First-principles data

Calculations on a Zn atom (bonded to 3 Ir of the surface) of the adsorbed product of the step ZnEt* → Zn* + Et* (earlier: ZnEt2 dissociates at its bond to Et) on bare Ir(111) slab (adsorbed at a surface density of 0.98 × 10¹⁴ per cm²) with r²SCAN+rVV10 (remark: the product may have lower forms) yield a shortest Zn–Ir bond length to the surface of 2.49 angstrom, a max. Zn-Ir bond length (adsorbate-substrate) of 2.56 angstrom and a z − z(top heavy atom of the adsorbate-free surface) of 2.0 angstrom.